First-principles data

1. wurtzite-phase Al0.67Sc0.33N(0001) layer between two molybdenum (110) contacts held at the same potential, 8 cation planes thick, ordered alloy with zigzag chains of the rarer cation, bcc Mo strained to fit the film, abrupt single-domain model, with 1/3 N removed and 1/3 O added for each outermost cation at its top interface, polarized toward the top interface: r2SCAN+rVV10 (remark: not checked against measurements) P⊥ (E = 0, mid-film structure, vs. layered hexagonal) 105.8 μC cm⁻², electric displacement field at the center of the film 105.3 μC cm⁻², out-of-plane strain εzz in the middle of the film (vs. bulk at the same in-plane lattice constants) 0.0 %, mean out-of-plane polar shift between the cation and anion sublattices in the bulk 0.50 Å
2. interstitial-type H defect near the boundary of non-crystalline Al2O3 on non-crystalline Si3N4, 2.3 Å inside a-Si3N4 from interface 2, coordinated by 1 N (q = +1) or 1 Si (q = -1): hybrid DFT (HSE06) (remark: one site in one model) total spin magnetization in charge state -1 0.00 μ_B, distance from the H atom to its nearest bonded neighbor, Si, in the -1 charge state 1.453 Å, IAO charge of the H atom, charge state -1 -0.17 e
3. the gas-phase ligand exchange TaHCl4 + BH3 → TaH2Cl3 + BH2Cl: ωB97M-V//ωB97X-D3(BJ) (remark: not checked against measurements) H(products) − H(reactants) at 298 K 42.8 kJ/mol, Gibbs free energy change for the reaction at 100 °C and 1 bar 36.4 kJ/mol, Gibbs free energy change for the reaction at 200 °C and 1 bar 34.7 kJ/mol, Gibbs free energy change for the reaction at 300 °C and 1 bar 33.1 kJ/mol, Gibbs free energy change for the reaction at 400 °C and 1 bar 31.5 kJ/mol
4. clean Ge(001)-2×1, band of the wag of AsH2 bonded to Ge (one mode per cell) at the reacting site after the step AsH3(g) → AsH2* + H* (at the two atoms of one dimer (bare Ge and bare Ge)), 2.6 nm² cell: DFT (PBEsol) (remark: the product may have lower forms) ν̃_harm 553 1/cm
5. alpha-quartz SiO2 (space group P3221), C on Si's site next to a vacancy of O, net spin 0 μB at charge -2 and 1 μB at charge -3, in a metastable form at charge -2: DD-r2SCAN (remark: it has rearranged away from the named sites; an unsure charge correction; one vibration describes it poorly; such barriers missed their lab check, and real ones can be far lower) ΔEb for electron capture, q = -2 (classical, from potential energy curves along the configuration coordinate) 1.10 eV
6. parallel CdI2-type ZnBr2-on-SnS2 bilayer, AbC AbC stacked, bottom-up stacking notation, uppercase anions, strained into a commensurate 1×1 cell: rev-vdW-DF2 (remark: not checked against measurements; sensitive to the choice of valence shells) spacing of the atomic planes bounding the van der Waals gap 3.116 Å
7. 4H-SiC (space group P63mc), Be on Si's site next to F on C's site, 4H polytype, charge 0, spin 1/2, on the hexagonal site of Si and the quasi-cubic site of C, about C1 symmetry, nucleus: C with 4 Si at 1.88 to 1.89 Å, 4.6 Å from the atom with the most spin: hybrid DFT (HSE06) (remark: this charge is never the stable one) isotropic ¹³C hyperfine coupling constant 17.5 MHz, ¹³C anisotropic hyperfine parameter b (A∥ = a + 2b) 1.31 MHz, atomic spin population (Voronoi partitioning) 0.014 electrons, PAW-sphere s spin population of the atom 0.003 electrons, Np↑ − Np↓ in the atom's PAW sphere 0.007 electrons
8. fluorinated bixbyite In2O3(111), F areal density 10.1 × 10¹⁴ cm⁻², etch step HF(g) → F (on 1 In) + H (on 1 O) (HF splitting its H-F bond, starting over In and O), 1.78 nm² supercell: rev-vdW-DF2//r2SCAN+rVV10 (remark: not checked against measurements; a higher saddle may lie on the way; the surface has many forms, and lower ones may exist) activation energy Ea, referenced to the adsorbed state 0.62 eV, transition state energy with respect to the separated reactants -0.32 eV, reverse activation energy 0.07 eV
9. first Si-N cleavage intermediate (silicon nitride cluster model SiF3-NHSiH3, etchant HF, aqueous), 2 further explicit waters, etchant at 1 mol/L, associative path; at this point: adduct: ωB97M-V/SMD//B3LYP-D4 Si(central)–N(leaving) Wiberg index 0.71, central Si atomic charge (IAO) 2.01 e, IAO charge on the leaving N -1.17 e
10. gaseous Pt(NH2)(acac), name: (acetylacetonato)(amido)platinum: ωB97X-D3(BJ) distance between Pt and N 1.867 Å, center-to-ligand Pt-O separation 2.009 Å, smallest N–Pt–O valence angle 136 °, maximum N-Pt-O angle 137 °, angle subtended at Pt by two O atoms 87 °
11. hydrogen-passivated Si0.5Ge0.5(100)-2×1 surface with a single H bonded to every dimer atom, etch step (*Ge)(*Si)Si(OH)2 + H2O(g) + H2O(g) → (*Si)Si(OH)3 + *GeH + H2O(g) (H2O breaking the Si-Ge back bond, with a second H2O as the proton's relay; once the site has reacted with 1 H2O), Si centre, initial d(Si–O) = 1.64, 1.65 Å, d(Si–Si) = 2.36 Å, d(Si–Ge) = 2.40 Å, breaking the bond initially 2.40 Å long, 1.22 nm² cell: r2SCAN+rVV10 (remark: one random arrangement of the alloy) Si-O distance at the transition state (a bond that the reaction forms) 1.66 Å, O-H distance at the transition state (a bond that the reaction forms) 0.99 Å, Ge-H distance at the transition state (a bond that the reaction forms) 2.15 Å, transition-state O-H bond length, shorter of the two bonds broken 1.05 Å, O-H distance at the TS (longer of the two bonds cleaved) 1.85 Å, silicon–germanium separation in the transition state for the bond that breaks 3.63 Å
12. diffusion of the pair of substitutional Mn and a vacancy on Al sites in bulk θ-CuAl2: DFT (r2SCAN) (remark: not checked against measurements) migration barrier Em 0.83 eV
13. wurtzite aluminum nitride (space group P63mc), Ga-vacancy pair (Ga_Al–Vac_Al), charge -2, spin 1/2, about Cs symmetry, nucleus: Al with 4 N at 1.86 to 1.90 Å, 1.86 Å from the atom with the most spin, mean of 2 alike: PBEsol on HSE06 geometries (remark: the isotropic part lacks core polarization) isotropic ²⁷Al HFCC -22.0 MHz, b(²⁷Al) = (A∥ − A_iso)/2 1.00 MHz
14. diamond cubic silicon (space group Fd-3m), N interstitial, electrically neutral, paramagnetic with 1 unpaired e⁻: PBEsol (partly with r2SCAN force constants) + T-matrix (remark: not checked against measurements; leaves out scattering by the defect's spin or reorientation; from a small supercell, whose images affect the defect strongly) frequency of the lowest phonon-scattering resonance, sharp or broad, determined from scattering phase shifts 2.4 THz
15. alpha-Al2O3 (space group R-3c), Hf on Al's site next to Zr on Al's site, charge +1, spin 1/2, about C3 symmetry, nucleus: Al with 6 O at 1.81 to 1.99 Å, 2.93 Å from the atom with the most spin, mean of 3 alike: DD-PBE0 on HSE06 geometries (remark: the isotropic part lacks core polarization) isotropic ²⁷Al HFCC 3.26 MHz, b(²⁷Al) = (A∥ − A_iso)/2 0.43 MHz
16. gas-phase ligand exchange VOCl3 + Al(N(CH3)2)3 → VO(N(CH3)2)Cl2 + Al(N(CH3)2)2Cl: ωB97X-D3(BJ) V–N internuclear separation for the new bond in the first-listed product 1.77 Å, Mayer bond order of the new V-N bond in the first product 1.24, Hirshfeld charge of V in the first product 0.45 e, Al-Cl distance (new bond, second product) 2.10 Å, BO_Mayer(Al–Cl) of the new bond in product 2 1.13, Hirshfeld charge on Al in the second product 0.57 e